First-principles data

compound, symmetry, system, theory, remark, result
diamond cubic Si, "Fd-3m, No. 227", "interstitial C, charge -1, spin 1/2, about Cs symmetry, nucleus: Si with 1 C at 1.76 Å and 2 Si at 2.28 Å, with the most spin", HSE06, -, net spin within the atom's Voronoi cell 0.387 electrons; s-projected spin magnetization within the atom's PAW sphere 0.016 electrons; integrated p spin density inside the atomic PAW sphere 0.128 electrons; d-projected spin magnetization within the atom's PAW sphere 0.002 electrons
amorphous InGaZnO4 (a-InGaZnO4), -, "O atom (bonded to 1 In, 1 Ga and 2 Zn; 3.11 Å from the defect) at interstitial H (charge +1; as a hydroxyl; nearest metals Ga at 2.4 Å, Zn at 2.5 Å, In at 2.7 Å, Ga at 2.8 Å and In at 3.1 Å)", r²SCAN, such values missed their lab check; a learned potential made the glass, ¹⁷O quadrupole coupling constant (C_Q) 3.69 MHz; ηQ 0.80